[HSE06 ΔSCF on r²SCAN geometries] tetragonal germania, (F_O–Al_Ge) defect complex, charge 0, atom: O with 2 Ge at 1.86 to 1.87 Å and 1 Al at 1.87 Å, 1.9 Å from the defect (remark: such values missed their lab check): core-level O 1s binding-energy shift (relative to the perfect crystal) = -0.41 eV
[LAK ΔSCF on r²SCAN geometries] amorphous In-Zn-O with In:Zn = 5:1, O atom (of a hydroxyl; neighbours In at 2.16 Å (which has 6 O), In at 2.25 Å (5 O); H at 0.981 Å; 0.98 Å from the defect) at interstitial H (charge +1; as a hydroxyl; nearest metals In at 2.6 Å, In at 2.6 Å, In at 2.6 Å, In at 2.8 Å and In at 3.4 Å) (remark: a learned potential made the glass; without the cell's charged background, about 0.2 eV higher per unit of positive charge): core-level O 1s binding-energy shift (relative to its element's mean in the defect-free film) = 1.45 eV
[LAK ΔSCF on r²SCAN geometries] amorphous Ga-Zn-O with Ga:Zn = 1:5, hydroxyl's O at an O vacancy holding two H (charge +2) (remark: a learned potential made the glass; without the cell's charged background, about 0.2 eV higher per unit of positive charge; some sites include a lasting rearrangement of the glass): core-level O 1s binding-energy shift (relative to its element's mean in the defect-free film, mean over 7 sites) = 1.80 eV, core-level O 1s binding-energy shift (relative to its element's mean in the defect-free film, lowest of 7 sites) = 1.24 eV, core-level O 1s binding-energy shift (relative to its element's mean in the defect-free film, highest of 7 sites) = 2.27 eV
[PBEsol ΔSCF on r²SCAN+rVV10 geometries] Rh(111) (clean surface), O atom (in Cl2OW; bonded to W, and to Rh of the surface) of reacted WOCl4 (split into Cl2OW (on Rh) and 2 × Cl (on Rh)), coverage 1.01 per nm² (remark: not checked against measurements; other products may be lower): core-level O 1s binding-energy shift (relative to O bonded to W in gaseous WOCl4, after adding the adsorbate-free surface's work function) = -3.08 eV
[r²SCAN ΔSCF on HSE06 geometries] SiO2 on 4H-SiC(1-100), O atom (bonded to 1 C at 1.44 Å and 1 Si at 1.62 Å with an angle of 122°; 2.6 Å from the defect's centre; 1.0 Å into the amorphous SiO2 from the interface) at a Si dangling bond (backed by three C) (charge 0; spin moment 1 μB; 0.4 Å into the 4H-SiC from the interface) in a stack (remark: atoms' shifts narrowly missed their lab check; one small model of the interface; the mean of any spin-split line): core-level O 1s binding-energy shift (relative to the mean line inside the amorphous SiO2 without the defect) = -0.62 eV
[r²SCAN ΔSCF] ordered Hf0.5Zr0.5O2 [Pc, no. 7], (Ta_Hf–Ga_Hf) defect complex, polar orthorhombic phase, Hf and Zr in alternate (001) planes, charge 0, atom: O with 1 Ga at 2.06 Å, 2 Zr at 2.17 to 2.36 Å and 1 Ta at 2.21 Å, 2.1 Å from the defect (remark: such values missed their lab check): core-level O 1s binding-energy shift (relative to the same site in the perfect crystal) = -0.16 eV, core-level O 1s binding-energy shift (relative to the mean over O's sites in the perfect crystal) = 0.06 eV, initial-state part of the O 1s shift (relative to the same site in the perfect crystal) = 0.08 eV, final-state (screening) part of the O 1s shift (relative to the same site in the perfect crystal) = -0.24 eV
[HSE06 ΔSCF] SiO2 on the polar planes of GaN, O atom (bonded to 2 Si at 1.56 to 1.71 Å with an angle of 144°; 2.3 Å from the defect's centre; 4.7 Å into the amorphous SiO2 from the interface at the N face (000-1) of GaN) at an O vacancy (charge +2; 4.1 Å into the amorphous SiO2 from the interface at the N face (000-1) of GaN) in a stack (remark: atoms' shifts narrowly missed their lab check; one small model of the interface): core-level O 1s binding-energy shift (relative to the same atom without the defect) = 2.98 eV
[r²SCAN ΔSCF] amorphous Al2O3 between TaN(001) electrodes with 4.8 more O per nm², O atom (bonded to 3 Al at 1.75 to 1.84 Å; 2.8 Å from the defect's centre; 3.6 Å into the amorphous Al2O3 from the electrode's outer plane) at interstitial O (2.0 Å into the amorphous Al2O3 from the electrode's outer plane) in a stack (remark: atoms' shifts narrowly missed their lab check; one small model of the interface; the stack has a lower, rebuilt form; includes a wider rearrangement of the stack; atoms move off their sites): core-level O 1s binding-energy shift (relative to the same atom without the defect) = 0.64 eV